Computed values

CdS (cadmium monosulfide) in P6_3mc was studied in DFT-PBEsol, where its enthalpy of formation equals -0.64 eV atom⁻¹. In experiments on CdS (α (hexagonal), P63mc), the formation enthalpy is -162 kJ/mol (298 K).
Within DFT-r2SCAN, Ta2O5 (ditantalum pentoxide) in I4/mmm (remark: doubtful: it includes the strain energy of another functional's geometry) is found to have an enthalpy of formation of -2.93 eV atom⁻¹. In experiments on Ta2O5 (phase not stated), the formation enthalpy is -489 kcal/mol, or -3.029 eV/atom (298 K).
Within PET-OMat-S (machine-learned potential), RuNiGe in P6_3/mmc is found to have an enthalpy of formation of -0.07 eV atom⁻¹.
Cd5HgTe6 in P3m1 was studied in DFT-PBEsol (remark: doubtful: it includes the strain energy of another functional's geometry), where its enthalpy of formation equals -0.32 eV atom⁻¹.
WMoS2Te2 in P3m1 was studied in LAK (remark: doubtful: it includes the strain energy of another functional's geometry), where its enthalpy of formation equals -0.44 eV atom⁻¹.
2H-gallium monosulfide was studied in DFT (LDA), where its enthalpy of formation equals -0.76 eV atom⁻¹. Experimentally, GaS (P63/mmc) has a formation enthalpy of -196 kJ/mol.
Cd6SSe5 in P3m1 was studied in DFT-PBEsol, where its enthalpy of formation equals -0.56 eV atom⁻¹.
GaAl7P8 in R3m was studied in PET-MAD-S 1.6 (machine-learned potential), where its enthalpy of formation equals -0.71 eV atom⁻¹.
TaNbC2 in P-6m2 was studied in DFT-PBEsol (remark: doubtful: it includes the strain energy of another functional's geometry), where its enthalpy of formation equals -0.48 eV atom⁻¹.
CsIF2 in R-3m was studied in PBE+D3(BJ), where its enthalpy of formation equals -1.98 eV atom⁻¹.
Within DFT-PBE, Ge2BiSbSe5 in Cm (remark: doubtful: it includes the strain energy of another functional's geometry) is found to have an enthalpy of formation of -0.23 eV atom⁻¹.
CuGeP2 in I-42d was studied in DFT-PBE, where its enthalpy of formation equals -0.06 eV atom⁻¹.
ReVS3Te in P3m1 was studied in DFT (LDA) (remark: doubtful: it includes the strain energy of another functional's geometry), where its enthalpy of formation equals -0.64 eV atom⁻¹.
CsRbNaScF6 in P4_2/mmc was studied in PET-MAD-S 1.6 (machine-learned potential), where its enthalpy of formation equals -3.62 eV atom⁻¹.
Na2Cr2B2O7 in P21/m was studied in PBE+U, where its enthalpy of formation equals -2.36 eV atom⁻¹.
W4GaS8 in F-43m was studied in DFT (LDA) (remark: doubtful: it includes the strain energy of another functional's geometry), where its enthalpy of formation equals -0.83 eV atom⁻¹.
TiHf2NbO8 in Pmmm was studied in DFT-PBE (remark: doubtful: it includes the strain energy of another functional's geometry), where its enthalpy of formation equals -3.12 eV atom⁻¹.
Within DFT-r2SCAN, HfSn3S8 in R-3m (remark: doubtful: it includes the strain energy of another functional's geometry) is found to have an enthalpy of formation of -0.79 eV atom⁻¹.
Within DFT-PBEsol, Mg2ZnO3 in C2/m (C2/m-type order, 50% pairs of dissimilar atoms) is found to have an enthalpy of formation of -2.35 eV atom⁻¹.
Within DFT-PBE, TaWAl10 in P312 is found to have an enthalpy of formation of -0.17 eV atom⁻¹.
Within DFT-PBEsol, MgZn3Cl8 in Immm is found to have an enthalpy of formation of -1.30 eV atom⁻¹.
Zr3SiO8 in Cmmm was studied in DFT-PBEsol, where its enthalpy of formation equals -3.22 eV atom⁻¹.
Within DFT (LDA), Ca2CoAg in P4/mmm (remark: doubtful: it includes the strain energy of another functional's geometry) is found to have an enthalpy of formation of 0.10 eV atom⁻¹.
YInN2 in R-3m was studied in DFT (LDA), where its enthalpy of formation equals -1.06 eV atom⁻¹.